Simulation summary

compound	symmetry	system	functional	remark	result
Hf2 S1 Se5 Ti1	P3m1, #156	-	HSE12s+SOC	-	calculated largest energy gap near the Fermi level 0.470 eV; calculated energy of the lowest unoccupied state relative to the highest occupied state 0.470 eV
Hg3 Te4 Zn1 (11-20)	R3m, #160	11.3 Å film	PET-OMAD-S+D3(BJ) (machine-learned potential)	-	surface energy γ 0.40 J m-2
Hg3 S2 Se1	Cc, #9	-	DFT (PBEsol)	-	K0 57 GPa
B1 Pt2 Y1	P3_212, #153	-	SOGGA11	-	calculated energy of the lowest unoccupied state relative to the highest occupied state 0.000 eV
As1 In6 P2 Sb3	Pmm2, #25	neutral antimony vacancy defect (site 3 of 3), 24-atom cell, from the pure elements	r2SCAN meta-GGA	-	formation energy 2.26 eV
Fr2 Te3	Cmc2_1, #36	-	HSE12	-	calculated E_gap 1.51 eV
Gd2 Ge2 O7	C2/m, #12	-	r2SCAN meta-GGA	-	me* 0.43 m_e
Ba2 Ir1 O6 Zn1	Fm-3m, #225	fluorine-for-oxygen substitution, 1 in 18	HSE06 hybrid DFT	not the ground state	total spin moment ms of the cell 8 Bohr magnetons; maximum site-projected spin moment 1.517 Bohr magnetons